Formula & System & Functional & Remark & Overall reaction energy per atom removed [eV] \\
\hline
GaF$_{3}$ (01$\bar{1}$2) facet at its site of sixfold coordination & reaction Ga* + 3 F* + 2 HNMe2(g) → Ga vacancy + GaF(NMe2)2(g) + 2 HF(g) at a top Ga atom (originally bonded to 6 F), 2.01 nm² cell & r²SCAN+rVV10 & this method missed its lab check on which materials etch & 5.44 \\